Simulation summary

| formula | symmetry | case | functional | remark | defect formation energy [eV] |
|---|---|---|---|---|---|
| PtNiF2 | R-3m | neutral Pt-on-Ni antisite, 36-atom cell, from the pure elements | LDA | doubtful: it includes the strain energy of another functional's geometry | 4.15 |
| ikunolite (Bi4S3) | R-3m, No. 166 | neutral missing bismuth atom (6-fold site), in the bismuth-rich limit, using a cell of 28 atoms | PET-MAD-S 1.6 (machine-learned potential) | doubtful: it includes the strain energy of another functional's geometry | 0.58 |
| TaNbMoRh | F-43m | neutral Rh vacancy, 32-atom cell, from the pure elements | OFR2 | doubtful: it includes the strain energy of another functional's geometry | 2.76 |
| Au14ZnIn | P4/mmm, No. 123 | neutral boron at an interstitial site, 32-atom simulation cell, with respect to the elemental phases | HSE | doubtful: it includes the strain energy of another functional's geometry | 2.03 |
| Rb2Pt3S4 | Fmmm, No. 69 | neutral hydrogen at an interstitial site, 36-atom simulation cell, with respect to the elemental phases | AM05 | doubtful: it includes the strain energy of another functional's geometry | 1.51 |
| Ca2AuNi3Ge4 | P-4m2, No. 115 | neutral germanium-on-nickel antisite (4-fold site), 30-atom simulation cell, with respect to the elemental phases | GGA-PBEsol | - | 0.02 |
| CsAuI4O12 | C2, No. 5 | neutral missing oxygen atom (site 4 of 6), 36-atom simulation cell, with respect to the elemental phases | MACE-MPA-0 (machine-learned potential) | - | 1.06 |
| MnWO4 | P-1 | neutral W vacancy, 36-atom cell, from the pure elements | r²SCAN | doubtful | 6.48 |